DFT results

r2SCAN+rVV10 predicts that OsO2F (Cc) has a largest atomic moment of 0.74 μB, a magnetisation of 0.00 T and a lead of parallel spins over the best other order of -91 meV per magnetic atom.
r2SCAN predicts that Ba2AsF (Pmmn) has a net moment of 0.0 μB per atom.
r2SCAN gives NbRuPd2 (P4/mmm) an energy of formation of -0.4 eV per atom.
the RPA on formation and cohesion (on PBEsol's orbitals) gives KCdAs (P4/nmm) a cohesive energy by the RPA of 2.02 eV per atom.
PBE gives neighborite (sodium magnesium trifluoride) a calculated least direct gap of 6.74 eV.
Measurements on TlAgSe (phase not stated) find a formation enthalpy of -75.8 kJ/mol (298 K, EMF). PBE predicts that TlAgSe (P4/nmm) (non-spin-polarized) has an energy of formation of -0.2 eV per atom.
r2SCAN+rVV10 gives HoScO2Cl2 (Pmmn) a density of 4.81 g/cm³ and an energy above competing phases of 39 meV/atom.
r2SCAN predicts that Nd2MoO4(SeO3)2 (P-1) (remark: 4f levels left out) has a calculated band gap of 3.6 eV.